DFT results

dissociation of cyclo[CH2CH2CH2CHCHCH]* into chd* and H* on the Ru(10-15) surface, chd: 1,3-cyclohexadiene | harmonic transition-state theory on optB88-vdW//rev-vdW-DF2 (remark: the same calculation in rev-vdW-DF2 missed its lab check on barriers) | log10 of the forward rate constant in s⁻¹ (200 °C): 11.2 | log10 of the forward rate constant in s⁻¹ (300 °C): 11.6 | log10 of the forward rate constant in s⁻¹ (400 °C): 11.8 | log10 of the backward rate constant in s⁻¹ (300 °C, per site at unit coverages): 6.8
surface reaction BN(CH3)2_ads → N(CH3)2_ads + B_ads on single-crystal Mo(111) | harmonic transition-state theory on optB88-vdW//rev-vdW-DF2 (remark: the same calculation in rev-vdW-DF2 missed its lab check on barriers) | log10 of the forward rate constant in s⁻¹ (200 °C): 2.2 | log10 of the forward rate constant in s⁻¹ (300 °C): 4.2 | log10 of the forward rate constant in s⁻¹ (400 °C): 5.5
the reaction Rh(C2H4)2(Cp)* + H* → Rh(C2H4)2* + CpH* on Rh(211) | harmonic transition-state theory on RPBE//rev-vdW-DF2 (remark: only an estimate, as no saddle converged) | log10 of the forward rate constant in s⁻¹ (200 °C, per site at unit coverages): 5.3 | log10 of the forward rate constant in s⁻¹ (300 °C, per site at unit coverages): 6.7 | log10 of the forward rate constant in s⁻¹ (400 °C, per site at unit coverages): 7.8